Relaxed structures from a DFT study of SiH4 adsorbed on Co/Si-terminated CoSi(100) precovered with 3.4 CH2CHCH2 per nm²

They can include metastable forms and reference structures, such as a clean host or a free molecule. Learned potentials proposed many of the starting structures, and made any amorphous part.

A slab (C12Co48H24Si49), relaxed in rev-vdW-DF2 with the first 48 atoms held:
133
Lattice="12.4992 0 0 -3.1248 9.3744 0 0 0 25" pbc="T T F"
Co 0 2.219 6
Co 6.25 2.219 6
Co 3.125 5.344 6
Co 9.374 5.344 6
Co 0 8.469 6
Co 6.25 8.469 6
Si 0.983 0 6.055
Si 7.232 0 6.055
Si 4.107 3.125 6.055
Si 10.357 3.125 6.055
Si 0.983 6.25 6.055
Si 7.232 6.25 6.055
Si 4.687 0.58 6.874
Si 10.937 0.58 6.874
Co 2.468 1.562 6.929
Co 8.718 1.562 6.929
Si 1.562 3.704 6.874
Si 7.812 3.704 6.874
Co -0.657 4.687 6.929
Co 5.593 4.687 6.929
Si -1.562 6.829 6.874
Si 4.687 6.829 6.874
Co 2.468 7.812 6.929
Co 8.718 7.812 6.929
Co 4.687 2.468 8.21
Co 10.937 2.468 8.21
Co 1.562 5.593 8.21
Co 7.812 5.593 8.21
Co -1.562 8.718 8.21
Co 4.687 8.718 8.21
Si 0.58 1.562 8.264
Si 6.829 1.562 8.264
Si 3.704 4.687 8.264
Si 9.954 4.687 8.264
Si 0.58 7.812 8.264
Si 6.829 7.812 8.264
Co 5.344 0 9.139
Co 11.594 0 9.139
Si 3.125 0.983 9.084
Si 9.374 0.983 9.084
Co 2.219 3.125 9.139
Co 8.469 3.125 9.139
Si 0 4.107 9.084
Si 6.25 4.107 9.084
Co -0.906 6.25 9.139
Co 5.344 6.25 9.139
Si 3.125 7.232 9.084
Si 9.374 7.232 9.084
Co 0.028 2.222 10.407
Co 6.252 2.237 10.422
Co 3.155 5.348 10.419
Co 9.379 5.355 10.412
Co 0.012 8.493 10.416
Co 6.28 8.477 10.419
Si 0.982 0.007 10.507
Si 7.236 0.011 10.469
Si 4.105 3.118 10.521
Si 10.36 3.122 10.464
Si 0.986 6.245 10.472
Si 7.228 6.241 10.517
Si 4.692 0.548 11.345
Si 10.983 0.55 11.304
Co 8.709 1.561 11.333
Si 1.582 3.679 11.332
Si 7.816 3.669 11.311
Co -0.645 4.642 11.294
Si -1.563 6.824 11.268
Si 4.722 6.814 11.299
Co 2.466 7.81 11.3
Co 2.461 1.554 11.381
Co 5.585 4.652 11.425
Co 8.719 7.775 11.409
Co 10.986 2.464 12.532
Co 4.744 8.739 12.546
Co 4.705 2.387 12.621
Co 7.818 5.5 12.593
Co 1.589 5.59 12.553
Co -1.537 8.713 12.589
Si 9.967 4.661 12.803
Si 0.593 7.84 12.82
Si 0.597 1.549 12.875
Si 6.836 1.514 12.869
Si 3.718 4.626 12.863
Si 6.858 7.75 12.87
Co -0.861 6.2 13.269
Si 9.495 0.873 13.399
Si 3.203 7.143 13.373
Co 8.555 2.975 13.546
Co 2.221 3.06 13.539
Si 0.02 4.075 13.52
Co 5.302 6.22 13.512
Co 8.478 9.307 13.521
Si 6.355 3.947 13.646
Si 9.529 7.074 13.588
Co 2.293 9.204 13.573
Si 3.155 0.927 13.697
H 8.63 3.748 14.828
C -0.061 3.897 15.432
C 4.873 0.299 15.504
C 12.17 0.329 15.485
C 1.222 3.129 15.512
C 2.453 3.777 15.481
C 5.869 4.162 15.501
H 2.424 4.867 15.509
C 5.104 5.448 15.474
C 5.78 6.668 15.47
C 9.216 7.18 15.488
C 2.439 8.442 15.53
C 8.429 8.454 15.503
H 0.756 0.353 15.578
C 3.376 0.416 15.556
H 9.003 0.537 15.636
Si 8.654 2.034 15.62
H 6.853 6.627 15.616
H -0.225 8.814 15.733
H 5.438 1.198 15.767
H -0.944 3.339 15.762
H 4.065 5.444 15.787
H 1.871 7.532 15.756
H 5.29 7.586 15.797
H 7.381 8.421 15.798
H 11.626 1.199 15.854
H 1.177 2.1 15.851
H 3.332 3.299 15.91
H 5.29 3.314 15.886
H 8.689 6.303 15.891
H 3.472 8.444 15.887
H -0.013 4.862 15.96
H -2.317 7.28 16.009
H 6.782 4.257 16.109
H 3.031 1.138 16.312
H 7.362 2.002 16.374
H 9.688 2.555 16.575

A slab (C12Co48H24Si49), relaxed in rev-vdW-DF2 with the first 48 atoms held:
133
Lattice="12.4992 0 0 -3.1248 9.3744 0 0 0 25" pbc="T T F"
Co 0 2.219 6
Co 6.25 2.219 6
Co 3.125 5.344 6
Co 9.374 5.344 6
Co 0 8.469 6
Co 6.25 8.469 6
Si 0.983 0 6.055
Si 7.232 0 6.055
Si 4.107 3.125 6.055
Si 10.357 3.125 6.055
Si 0.983 6.25 6.055
Si 7.232 6.25 6.055
Si 4.687 0.58 6.874
Si 10.937 0.58 6.874
Co 2.468 1.562 6.929
Co 8.718 1.562 6.929
Si 1.562 3.704 6.874
Si 7.812 3.704 6.874
Co -0.657 4.687 6.929
Co 5.593 4.687 6.929
Si -1.562 6.829 6.874
Si 4.687 6.829 6.874
Co 2.468 7.812 6.929
Co 8.718 7.812 6.929
Co 4.687 2.468 8.21
Co 10.937 2.468 8.21
Co 1.562 5.593 8.21
Co 7.812 5.593 8.21
Co -1.562 8.718 8.21
Co 4.687 8.718 8.21
Si 0.58 1.562 8.264
Si 6.829 1.562 8.264
Si 3.704 4.687 8.264
Si 9.954 4.687 8.264
Si 0.58 7.812 8.264
Si 6.829 7.812 8.264
Co 5.344 0 9.139
Co 11.594 0 9.139
Si 3.125 0.983 9.084
Si 9.374 0.983 9.084
Co 2.219 3.125 9.139
Co 8.469 3.125 9.139
Si 0 4.107 9.084
Si 6.25 4.107 9.084
Co -0.906 6.25 9.139
Co 5.344 6.25 9.139
Si 3.125 7.232 9.084
Si 9.374 7.232 9.084
Co 0.002 2.234 10.419
Co 6.274 2.224 10.419
Co 3.137 5.343 10.405
Co 9.405 5.362 10.42
Co 0.009 8.474 10.421
Co 6.274 8.488 10.416
Si 0.972 0 10.495
Si 4.112 3.128 10.478
Si 10.355 3.122 10.512
Si 0.976 6.231 10.493
Si 7.242 6.27 10.468
Si 4.117 9.372 10.493
Si 4.709 0.572 11.264
Si 10.946 0.569 11.331
Co 2.464 1.556 11.331
Si 1.577 3.662 11.305
Si 7.839 3.696 11.298
Co 5.584 4.695 11.303
Si -1.536 6.803 11.323
Si 4.69 6.797 11.315
Co 2.47 7.755 11.315
Co 8.718 1.549 11.399
Co -0.647 4.649 11.398
Co 8.719 7.796 11.391
Co 7.856 5.603 12.536
Co 4.757 2.498 12.579
Co 10.944 2.456 12.609
Co 1.594 5.508 12.566
Co 4.698 8.648 12.56
Co -1.553 8.706 12.581
Si 6.862 1.532 12.822
Si 3.722 4.684 12.816
Si 9.971 4.661 12.844
Si 0.595 7.761 12.815
Si 6.827 7.771 12.834
Si 0.586 1.537 12.891
Co 2.207 9.331 13.318
Si 3.23 0.844 13.389
Si 6.339 4.072 13.395
Co 2.342 2.972 13.534
Co -0.838 6.161 13.479
Co 8.468 9.313 13.496
Si 9.433 0.853 13.622
Co 8.409 3.127 13.557
Co 5.367 6.116 13.582
Si 9.505 7.109 13.597
Si 3.131 7.171 13.565
Si 0.148 3.938 13.65
H 2.446 3.772 14.802
C -0.38 6.699 15.432
C 8.918 7.165 15.43
C 8.195 8.468 15.403
C 11.998 0.321 15.484
H 7.753 0.687 15.518
C 8.8 1.022 15.456
C 8.901 2.508 15.471
C -0.217 4.182 15.525
C -1.007 5.445 15.472
C 4.725 6.825 15.481
C 3.234 6.987 15.48
Si 2.799 2.175 15.647
C 7.804 3.375 15.55
C 5.373 5.589 15.609
H 0.699 6.748 15.583
H 7.135 8.433 15.644
H 0.575 0.317 15.675
H 2.982 0.655 15.742
H 9.891 2.919 15.681
H 10.436 5.374 15.732
H 8.249 6.327 15.655
H -0.912 7.611 15.708
H 5.298 7.736 15.661
H 11.479 1.211 15.84
H 6.823 2.962 15.813
H 4.785 4.699 15.85
H 2.721 6.074 15.821
H 7.982 4.399 15.88
H -0.743 3.347 16.006
H 0.741 4.325 16.044
H 6.393 5.583 15.99
H 2.888 7.853 16.063
H 4.099 2.642 16.23
H 9.737 7.177 16.161
H 9.386 0.549 16.257
H 1.74 2.398 16.686

A slab (C12Co48H24Si49), relaxed in rev-vdW-DF2 with the first 48 atoms held:
133
Lattice="12.4992 0 0 -3.1248 9.3744 0 0 0 25" pbc="T T F"
Co 0 2.219 6
Co 6.25 2.219 6
Co 3.125 5.344 6
Co 9.374 5.344 6
Co 0 8.469 6
Co 6.25 8.469 6
Si 0.983 0 6.055
Si 7.232 0 6.055
Si 4.107 3.125 6.055
Si 10.357 3.125 6.055
Si 0.983 6.25 6.055
Si 7.232 6.25 6.055
Si 4.687 0.58 6.874
Si 10.937 0.58 6.874
Co 2.468 1.562 6.929
Co 8.718 1.562 6.929
Si 1.562 3.704 6.874
Si 7.812 3.704 6.874
Co -0.657 4.687 6.929
Co 5.593 4.687 6.929
Si -1.562 6.829 6.874
Si 4.687 6.829 6.874
Co 2.468 7.812 6.929
Co 8.718 7.812 6.929
Co 4.687 2.468 8.21
Co 10.937 2.468 8.21
Co 1.562 5.593 8.21
Co 7.812 5.593 8.21
Co -1.562 8.718 8.21
Co 4.687 8.718 8.21
Si 0.58 1.562 8.264
Si 6.829 1.562 8.264
Si 3.704 4.687 8.264
Si 9.954 4.687 8.264
Si 0.58 7.812 8.264
Si 6.829 7.812 8.264
Co 5.344 0 9.139
Co 11.594 0 9.139
Si 3.125 0.983 9.084
Si 9.374 0.983 9.084
Co 2.219 3.125 9.139
Co 8.469 3.125 9.139
Si 0 4.107 9.084
Si 6.25 4.107 9.084
Co -0.906 6.25 9.139
Co 5.344 6.25 9.139
Si 3.125 7.232 9.084
Si 9.374 7.232 9.084
Co 0.028 2.22 10.406
Co 6.252 2.237 10.425
Co 3.154 5.349 10.418
Co 9.381 5.358 10.411
Co 0.015 8.496 10.412
Co 6.28 8.477 10.421
Si 0.983 0.005 10.51
Si 7.236 0.014 10.47
Si 4.105 3.116 10.518
Si 10.36 3.124 10.463
Si 0.984 6.248 10.473
Si 7.231 6.243 10.516
Si 10.979 0.553 11.303
Co 8.707 1.567 11.329
Si 1.579 3.675 11.327
Si 7.817 3.671 11.312
Co -0.646 4.641 11.29
Si -1.559 6.828 11.265
Si 4.725 6.812 11.298
Co 2.466 7.809 11.305
Si 4.696 0.544 11.363
Co 2.464 1.553 11.38
Co 5.587 4.651 11.418
Co 8.725 7.779 11.412
Co 10.989 2.467 12.531
Co 1.59 5.58 12.546
Co 4.741 8.733 12.548
Co 4.703 2.4 12.619
Co 7.821 5.502 12.591
Co -1.525 8.712 12.592
Si 9.972 4.668 12.807
Si 0.599 1.546 12.877
Si 6.839 1.521 12.898
Si 3.72 4.623 12.851
Si 6.862 7.749 12.865
Si 0.609 7.834 12.851
Co -0.859 6.201 13.264
Si 9.482 0.884 13.393
Si 3.214 7.109 13.364
Co 8.563 2.984 13.549
Co 2.224 3.058 13.533
Si 0.019 4.074 13.518
Co 5.319 6.205 13.502
Co 8.461 9.319 13.519
Si 6.36 3.942 13.649
Si 9.534 7.081 13.591
Co 2.34 9.169 13.557
Si 3.155 0.932 13.682
H 8.671 3.8 14.805
C -0.028 3.903 15.428
C 5.825 0.212 15.537
C 3.297 0.348 15.526
C 12.122 0.356 15.481
C 1.25 3.125 15.506
C 2.477 3.776 15.466
C 5.882 4.188 15.505
H 2.439 4.865 15.493
C 5.097 5.458 15.469
C 5.743 6.694 15.47
C 9.194 7.202 15.485
C 8.4 8.472 15.495
C 1.456 8.944 15.472
H 0.704 0.401 15.578
H 6.813 6.681 15.637
H 9.001 0.626 15.745
H 5.85 1.285 15.732
Si 8.779 2.139 15.663
H 1.4 7.875 15.703
H 11.567 1.218 15.849
H -0.91 3.356 15.776
H 4.054 5.435 15.761
H 5.217 7.601 15.773
H 7.352 8.432 15.785
H -0.671 9.078 15.806
H 1.208 2.102 15.866
H 3.363 3.304 15.888
H 5.326 3.336 15.918
H 0.034 4.871 15.95
H 8.665 6.325 15.884
H 3.586 9.043 15.868
H -2.345 7.302 16.018
H 6.806 4.31 16.091
H 3.356 1.187 16.239
H 9.943 2.637 16.464
H 7.597 2.298 16.561

A slab (C12Co48H24Si49), relaxed in rev-vdW-DF2 with the first 48 atoms held:
133
Lattice="12.4992 0 0 -3.1248 9.3744 0 0 0 25" pbc="T T F"
Co 0 2.219 6
Co 6.25 2.219 6
Co 3.125 5.344 6
Co 9.374 5.344 6
Co 0 8.469 6
Co 6.25 8.469 6
Si 0.983 0 6.055
Si 7.232 0 6.055
Si 4.107 3.125 6.055
Si 10.357 3.125 6.055
Si 0.983 6.25 6.055
Si 7.232 6.25 6.055
Si 4.687 0.58 6.874
Si 10.937 0.58 6.874
Co 2.468 1.562 6.929
Co 8.718 1.562 6.929
Si 1.562 3.704 6.874
Si 7.812 3.704 6.874
Co -0.657 4.687 6.929
Co 5.593 4.687 6.929
Si -1.562 6.829 6.874
Si 4.687 6.829 6.874
Co 2.468 7.812 6.929
Co 8.718 7.812 6.929
Co 4.687 2.468 8.21
Co 10.937 2.468 8.21
Co 1.562 5.593 8.21
Co 7.812 5.593 8.21
Co -1.562 8.718 8.21
Co 4.687 8.718 8.21
Si 0.58 1.562 8.264
Si 6.829 1.562 8.264
Si 3.704 4.687 8.264
Si 9.954 4.687 8.264
Si 0.58 7.812 8.264
Si 6.829 7.812 8.264
Co 5.344 0 9.139
Co 11.594 0 9.139
Si 3.125 0.983 9.084
Si 9.374 0.983 9.084
Co 2.219 3.125 9.139
Co 8.469 3.125 9.139
Si 0 4.107 9.084
Si 6.25 4.107 9.084
Co -0.906 6.25 9.139
Co 5.344 6.25 9.139
Si 3.125 7.232 9.084
Si 9.374 7.232 9.084
Co 0.03 2.22 10.411
Co 6.253 2.242 10.425
Co 3.153 5.345 10.422
Co 9.381 5.35 10.412
Co 0.012 8.49 10.414
Co 6.281 8.481 10.418
Si 0.984 0.007 10.499
Si 7.236 0.016 10.466
Si 4.106 3.122 10.523
Si 10.362 3.123 10.463
Si 0.985 6.241 10.477
Si 7.23 6.242 10.516
Si 10.985 0.547 11.309
Si 4.695 0.551 11.342
Co 8.708 1.565 11.335
Si 1.585 3.675 11.339
Si 7.818 3.674 11.316
Co -0.642 4.643 11.297
Si -1.568 6.824 11.267
Si 4.716 6.822 11.29
Co 2.465 7.809 11.299
Co 2.471 1.551 11.373
Co 5.587 4.662 11.431
Co 8.721 7.78 11.39
Co 10.986 2.46 12.533
Co 4.747 8.746 12.54
Co 4.709 2.396 12.625
Co 7.821 5.508 12.599
Co 1.588 5.583 12.566
Co -1.543 8.717 12.58
Si 0.591 1.547 12.839
Si 9.97 4.652 12.806
Si 0.591 7.836 12.814
Si 6.835 1.524 12.869
Si 3.715 4.62 12.868
Si 6.869 7.758 12.866
Co -0.87 6.203 13.27
Si 9.499 0.878 13.401
Si 3.2 7.144 13.368
Co 2.234 3.024 13.542
Si 0.021 4.083 13.539
Co 5.299 6.246 13.494
Co 8.552 2.972 13.555
Si 9.505 7.062 13.584
Co 2.301 9.207 13.561
Co 8.482 9.291 13.558
Si 3.174 0.899 13.69
Si 6.349 3.972 13.661
H 8.709 3.74 14.834
C -0.042 3.793 15.436
C 5.804 6.803 15.422
C 4.891 0.29 15.494
C 3.394 0.362 15.546
C 1.216 2.975 15.484
C 2.469 3.593 15.522
C 5.894 4.285 15.518
C 5.135 5.573 15.471
C 9.482 7.226 15.506
C 2.478 8.444 15.518
C 9.39 8.72 15.457
H -2.156 9.247 15.468
C 11.35 0.088 15.639
Si 8.506 2.043 15.642
H 2.474 4.678 15.634
H 6.884 6.809 15.552
H 8.595 0.524 15.672
H -0.945 3.254 15.745
H 5.302 7.725 15.713
H -0.161 8.733 15.69
H 5.435 1.201 15.763
H 1.123 1.921 15.752
H 4.095 5.568 15.792
H 1.921 7.529 15.751
H 11.428 1.142 15.903
H 3.336 3.07 15.923
H -2.074 6.868 15.948
H 3.511 8.464 15.872
H 5.323 3.462 15.967
H 0.043 4.728 16.01
H 8.643 6.741 16.02
H 7.322 8.968 15.996
H 6.833 4.401 16.082
H 3.016 1.04 16.325
H 7.229 2.233 16.394
H 9.594 2.439 16.597

A slab (C12Co48H24Si49), relaxed in rev-vdW-DF2 with the first 48 atoms held:
133
Lattice="12.4992 0 0 -3.1248 9.3744 0 0 0 25" pbc="T T F"
Co 0 2.219 6
Co 6.25 2.219 6
Co 3.125 5.344 6
Co 9.374 5.344 6
Co 0 8.469 6
Co 6.25 8.469 6
Si 0.983 0 6.055
Si 7.232 0 6.055
Si 4.107 3.125 6.055
Si 10.357 3.125 6.055
Si 0.983 6.25 6.055
Si 7.232 6.25 6.055
Si 4.687 0.58 6.874
Si 10.937 0.58 6.874
Co 2.468 1.562 6.929
Co 8.718 1.562 6.929
Si 1.562 3.704 6.874
Si 7.812 3.704 6.874
Co -0.657 4.687 6.929
Co 5.593 4.687 6.929
Si -1.562 6.829 6.874
Si 4.687 6.829 6.874
Co 2.468 7.812 6.929
Co 8.718 7.812 6.929
Co 4.687 2.468 8.21
Co 10.937 2.468 8.21
Co 1.562 5.593 8.21
Co 7.812 5.593 8.21
Co -1.562 8.718 8.21
Co 4.687 8.718 8.21
Si 0.58 1.562 8.264
Si 6.829 1.562 8.264
Si 3.704 4.687 8.264
Si 9.954 4.687 8.264
Si 0.58 7.812 8.264
Si 6.829 7.812 8.264
Co 5.344 0 9.139
Co 11.594 0 9.139
Si 3.125 0.983 9.084
Si 9.374 0.983 9.084
Co 2.219 3.125 9.139
Co 8.469 3.125 9.139
Si 0 4.107 9.084
Si 6.25 4.107 9.084
Co -0.906 6.25 9.139
Co 5.344 6.25 9.139
Si 3.125 7.232 9.084
Si 9.374 7.232 9.084
Co 0.021 2.241 10.418
Co 6.27 2.243 10.417
Co 3.144 5.347 10.416
Co 9.393 5.349 10.416
Co 0.011 8.466 10.417
Co 6.264 8.47 10.418
Si 4.111 3.146 10.488
Si 10.361 3.146 10.486
Si 0.981 6.23 10.5
Si 7.231 6.234 10.502
Si -2.143 9.364 10.484
Si 4.107 9.367 10.48
Si 4.699 0.574 11.263
Si 10.952 0.574 11.272
Co 2.476 1.55 11.312
Co 8.723 1.557 11.308
Si 1.585 3.667 11.347
Si 7.831 3.674 11.345
Si -1.555 6.801 11.343
Si 4.695 6.804 11.339
Co 2.472 7.761 11.322
Co 8.72 7.767 11.329
Co -0.653 4.675 11.369
Co 5.594 4.68 11.373
Co 4.754 2.489 12.564
Co 11.003 2.492 12.565
Co 1.596 5.531 12.597
Co 7.842 5.535 12.6
Co -1.56 8.71 12.577
Co 4.691 8.716 12.568
Si 0.608 1.556 12.819
Si 6.859 1.56 12.818
Si 0.587 7.762 12.82
Si 6.838 7.767 12.827
Si 3.72 4.668 12.87
Si 9.969 4.668 12.865
Co 2.197 9.345 13.314
Co 8.436 9.352 13.344
Si 3.237 0.873 13.403
Si 9.473 0.885 13.395
Co -0.847 6.149 13.517
Co 5.39 6.168 13.522
Co 2.312 2.955 13.567
Co 8.549 2.967 13.567
Si 3.149 7.199 13.566
Si 9.395 7.201 13.574
Si 0.061 4.032 13.669
Si 6.295 4.043 13.667
C 2.515 2.233 15.537
C 8.743 2.267 15.537
C 1.765 3.428 15.493
C 7.976 3.45 15.491
C 0.263 3.474 15.517
C 6.475 3.484 15.516
C -1.708 6.155 15.478
C 4.516 6.238 15.495
C -0.422 6.713 15.468
C 5.809 6.775 15.47
C 9.559 7.007 15.484
C 3.276 7.083 15.488
H -0.167 2.466 15.611
H 6.047 2.475 15.626
H -0.312 7.795 15.588
H 5.936 7.857 15.566
H 2.273 4.364 15.746
H 8.477 4.392 15.735
H 1.993 1.3 15.779
H 8.239 1.326 15.789
H 10.665 5.105 15.755
H 4.384 5.19 15.777
H 0.428 6.123 15.81
H 6.651 6.18 15.824
H 11.297 0.356 15.948
H 3.557 2.274 15.863
H 9.785 2.333 15.855
H 9.756 7.989 15.933
H 3.438 8.077 15.933
H 8.696 6.541 15.978
H 2.419 6.602 15.972
H -0.142 4.125 16.306
H 6.068 4.147 16.294
Si 11.452 0.349 17.446
H 0.403 0.288 17.788
H 10.862 1.597 18.008
H 7.623 8.535 18.005

A slab (C12Co48H24Si49), relaxed in rev-vdW-DF2 with the first 48 atoms held:
133
Lattice="12.4992 0 0 -3.1248 9.3744 0 0 0 27.5" pbc="T T F"
Co 0 2.219 6
Co 6.25 2.219 6
Co 3.125 5.344 6
Co 9.374 5.344 6
Co 0 8.469 6
Co 6.25 8.469 6
Si 0.983 0 6.055
Si 7.232 0 6.055
Si 4.107 3.125 6.055
Si 10.357 3.125 6.055
Si 0.983 6.25 6.055
Si 7.232 6.25 6.055
Si 4.687 0.58 6.874
Si 10.937 0.58 6.874
Co 2.468 1.562 6.929
Co 8.718 1.562 6.929
Si 1.562 3.704 6.874
Si 7.812 3.704 6.874
Co -0.657 4.687 6.929
Co 5.593 4.687 6.929
Si -1.562 6.829 6.874
Si 4.687 6.829 6.874
Co 2.468 7.812 6.929
Co 8.718 7.812 6.929
Co 4.687 2.468 8.21
Co 10.937 2.468 8.21
Co 1.562 5.593 8.21
Co 7.812 5.593 8.21
Co -1.562 8.718 8.21
Co 4.687 8.718 8.21
Si 0.58 1.562 8.264
Si 6.829 1.562 8.264
Si 3.704 4.687 8.264
Si 9.954 4.687 8.264
Si 0.58 7.812 8.264
Si 6.829 7.812 8.264
Co 5.344 0 9.138
Co 11.594 0 9.138
Si 3.125 0.983 9.084
Si 9.374 0.983 9.084
Co 2.219 3.125 9.138
Co 8.469 3.125 9.138
Si 0 4.107 9.084
Si 6.25 4.107 9.084
Co -0.906 6.25 9.138
Co 5.344 6.25 9.138
Si 3.125 7.232 9.084
Si 9.374 7.232 9.084
Co 0.021 2.244 10.419
Co 6.271 2.243 10.419
Co 3.143 5.347 10.418
Co 9.392 5.347 10.417
Co 0.012 8.468 10.416
Co 6.262 8.468 10.417
Si 4.112 3.146 10.489
Si 10.361 3.147 10.49
Si 0.981 6.23 10.502
Si 7.23 6.23 10.502
Si -2.143 9.368 10.482
Si 4.107 9.367 10.482
Si 4.7 0.575 11.265
Si 10.95 0.576 11.264
Co 2.475 1.555 11.312
Co 8.726 1.554 11.312
Si 1.583 3.671 11.349
Si 7.834 3.67 11.349
Si -1.556 6.803 11.34
Si 4.695 6.802 11.341
Co 2.472 7.762 11.323
Co 8.721 7.761 11.323
Co -0.656 4.68 11.376
Co 5.595 4.678 11.374
Co 4.755 2.491 12.568
Co 11.005 2.492 12.569
Co 1.592 5.534 12.602
Co 7.843 5.532 12.603
Co -1.558 8.716 12.569
Co 4.692 8.714 12.571
Si 0.611 1.561 12.822
Si 6.86 1.56 12.819
Si 0.588 7.766 12.817
Si 6.837 7.764 12.82
Si 3.718 4.668 12.871
Si 9.968 4.668 12.876
Co 2.196 9.347 13.317
Co 8.446 9.347 13.315
Si 3.236 0.877 13.403
Si 9.486 0.876 13.403
Co -0.861 6.17 13.522
Co 5.393 6.163 13.523
Co 2.306 2.959 13.574
Co 8.556 2.957 13.574
Si 3.148 7.201 13.57
Si 9.398 7.2 13.568
Si 0.049 4.045 13.673
Si 6.301 4.039 13.673
C 2.483 2.239 15.549
C 8.739 2.232 15.546
C 1.744 3.439 15.501
C 7.99 3.427 15.502
C 0.242 3.495 15.524
C 6.488 3.477 15.522
C -1.731 6.242 15.498
C 4.521 6.223 15.494
C -0.439 6.782 15.465
C 5.815 6.758 15.472
C 3.285 7.072 15.491
C 9.527 7.086 15.491
H -0.316 7.866 15.549
H -0.199 2.493 15.645
H 6.05 2.472 15.634
H 5.945 7.839 15.576
H 1.951 1.309 15.781
H 8.214 1.299 15.779
H 2.26 4.371 15.751
H 8.5 4.362 15.756
H 4.387 5.174 15.772
H 10.64 5.195 15.787
H 0.406 6.191 15.817
H 6.655 6.158 15.82
H 3.525 2.268 15.88
H 9.78 2.271 15.877
H 3.452 8.063 15.936
H 9.688 8.08 15.937
H 2.427 6.593 15.978
H 8.669 6.603 15.974
H 6.086 4.146 16.298
H -0.155 4.17 16.297
H 4.688 0.032 17.025
H -0.587 9.194 18.131
Si 0.886 9.041 18.303
H 1.212 7.631 18.657
H 4.479 0.573 19.388

A slab (C12Co48H24Si49), relaxed in rev-vdW-DF2 with the first 48 atoms held:
133
Lattice="12.4992 0 0 -3.1248 9.3744 0 0 0 27.5" pbc="T T F"
Co 0 2.219 6
Co 6.25 2.219 6
Co 3.125 5.344 6
Co 9.374 5.344 6
Co 0 8.469 6
Co 6.25 8.469 6
Si 0.983 0 6.055
Si 7.232 0 6.055
Si 4.107 3.125 6.055
Si 10.357 3.125 6.055
Si 0.983 6.25 6.055
Si 7.232 6.25 6.055
Si 4.687 0.58 6.874
Si 10.937 0.58 6.874
Co 2.468 1.562 6.929
Co 8.718 1.562 6.929
Si 1.562 3.704 6.874
Si 7.812 3.704 6.874
Co -0.657 4.687 6.929
Co 5.593 4.687 6.929
Si -1.562 6.829 6.874
Si 4.687 6.829 6.874
Co 2.468 7.812 6.929
Co 8.718 7.812 6.929
Co 4.687 2.468 8.21
Co 10.937 2.468 8.21
Co 1.562 5.593 8.21
Co 7.812 5.593 8.21
Co -1.562 8.718 8.21
Co 4.687 8.718 8.21
Si 0.58 1.562 8.264
Si 6.829 1.562 8.264
Si 3.704 4.687 8.264
Si 9.954 4.687 8.264
Si 0.58 7.812 8.264
Si 6.829 7.812 8.264
Co 5.344 0 9.138
Co 11.594 0 9.138
Si 3.125 0.983 9.084
Si 9.374 0.983 9.084
Co 2.219 3.125 9.138
Co 8.469 3.125 9.138
Si 0 4.107 9.084
Si 6.25 4.107 9.084
Co -0.906 6.25 9.138
Co 5.344 6.25 9.138
Si 3.125 7.232 9.084
Si 9.374 7.232 9.084
Co 0.021 2.243 10.419
Co 6.271 2.243 10.419
Co 3.143 5.347 10.417
Co 9.392 5.347 10.417
Co 0.013 8.468 10.417
Co 6.262 8.468 10.417
Si 4.112 3.146 10.489
Si 10.361 3.146 10.489
Si 0.981 6.23 10.502
Si 7.23 6.23 10.502
Si -2.142 9.366 10.482
Si 4.107 9.367 10.482
Si 4.7 0.575 11.264
Si 10.95 0.575 11.264
Co 2.476 1.554 11.312
Co 8.726 1.554 11.312
Si 1.584 3.67 11.349
Si 7.834 3.67 11.349
Si -1.556 6.803 11.341
Si 4.694 6.802 11.341
Co 2.472 7.761 11.323
Co 8.721 7.761 11.323
Co -0.655 4.679 11.375
Co 5.595 4.679 11.375
Co 4.756 2.491 12.568
Co 11.005 2.491 12.567
Co 1.592 5.532 12.602
Co 7.842 5.532 12.602
Co -1.558 8.715 12.571
Co 4.691 8.715 12.57
Si 0.611 1.561 12.819
Si 6.861 1.56 12.82
Si 0.587 7.764 12.821
Si 6.837 7.765 12.82
Si 3.719 4.668 12.873
Si 9.968 4.668 12.873
Co 2.196 9.346 13.315
Co 8.447 9.347 13.316
Si 3.236 0.876 13.402
Si 9.486 0.876 13.404
Co -0.861 6.166 13.525
Co 5.39 6.166 13.524
Co 2.307 2.958 13.574
Co 8.557 2.958 13.574
Si 3.148 7.2 13.568
Si 9.397 7.2 13.569
Si 0.051 4.044 13.674
Si 6.3 4.042 13.674
C 2.487 2.224 15.539
C 8.744 2.235 15.547
C 1.742 3.423 15.499
C 7.995 3.43 15.499
C 0.24 3.478 15.52
C 6.492 3.481 15.521
C -1.738 6.228 15.498
C 4.513 6.227 15.496
C -0.444 6.765 15.476
C 5.806 6.766 15.474
C 3.272 7.071 15.489
C 9.521 7.073 15.49
H -0.202 2.475 15.626
H 6.055 2.476 15.631
H -0.316 7.847 15.579
H 5.934 7.848 15.575
H 1.961 1.289 15.767
H 8.22 1.302 15.785
H 2.256 4.353 15.763
H 8.505 4.366 15.752
H 4.382 5.178 15.774
H 10.63 5.178 15.775
H 0.395 6.165 15.828
H 6.646 6.168 15.826
H 3.527 2.258 15.875
H 9.786 2.275 15.878
H 3.429 8.061 15.944
H 9.68 8.063 15.943
H 2.412 6.584 15.965
H 8.661 6.587 15.967
H -0.159 4.141 16.303
H 6.091 4.145 16.302
H 11.658 0.929 17.807
H -1.809 9.289 18.262
Si 0.288 0.862 18.78
H 0.89 2.216 18.932
H 12.282 0.381 20.095
